crystal  symmetry  functional  remark  result  measured
Cd3SbI3  #6  BLYP  -  Debye temperature from elastic constants 102.5 K  -
MgTiO3  #63  TPSS  doubtful: it includes the strain energy of another functional's geometry  formation energy from the elements -2.92 eV/atom  MgTiO3 (geikielite, rhombohedral, R-3): formation enthalpy -1573 kJ/mol, or -3.2601 eV/atom (298 K)